- F on O's site in amorphous InGaZnO4 of low density (5.24 g/cm³), at an O site originally bonded to Ga at 1.84 Å, Ga at 1.84 Å, Zn at 2.04 Å, Fermi level at the conduction band minimum, against ½F2 and ½O2: DFT-r2SCAN (remark: a learned potential made the glass; not checked against measurements; one site in one model) defect formation energy, q = +1 -0.56 eV